Simulation summary

[harmonic transition-state theory on r²SCAN+rVV10//rev-vdW-DF2] the reaction BH2Br* → BH2* + Br* on Mo(321) (remark: the same calculation in rev-vdW-DF2 missed its lab check on barriers): base-10 logarithm of the forward reaction rate constant in s⁻¹ at 200 °C = 12.7, base-10 logarithm of the forward reaction rate constant in s⁻¹ at 300 °C = 12.7, base-10 logarithm of the forward reaction rate constant in s⁻¹ at 400 °C = 12.7, log10 kb (s⁻¹ per site, unit coverages) at 300 °C = -2.4, common logarithm of the reaction probability per molecule striking the surface from the gas at 300 °C = 0.0
[harmonic transition-state theory on RPBE//rev-vdW-DF2] reaction Ru(EtCp)2* + O* → Ru(EtCp)* + cyclo[C(CH2CH3)(O)CHCHCHCH]* on Ru(0001) precovered with 5.0 O per nm², surface cell area 1.59 nm² (remark: DFT didn't follow the whole path; may be too fast, as any rise to the separated fragments isn't counted): log10 of the forward rate coefficient in s⁻¹ per surface site at 200 °C, for unit coverages of the reactants = -13.3, log10 of the forward rate coefficient in s⁻¹ per surface site at 300 °C, for unit coverages of the reactants = -8.8, log10 of the forward rate coefficient in s⁻¹ per surface site at 400 °C, for unit coverages of the reactants = -5.7
[harmonic transition-state theory on RPBE//rev-vdW-DF2] the reaction CH3CHC(O)CHCHCHCH* + O* → CH3CHC(O)CHCHCHC* + OH* on Rh(111): log10 of the forward rate coefficient in s⁻¹ per surface site at 200 °C, for unit coverages of the reactants = 0.7, log10 of the forward rate coefficient in s⁻¹ per surface site at 300 °C, for unit coverages of the reactants = 3.0, log10 of the forward rate coefficient in s⁻¹ per surface site at 400 °C, for unit coverages of the reactants = 4.6, log10 kb (s⁻¹ per site, unit coverages) at 300 °C = 4.1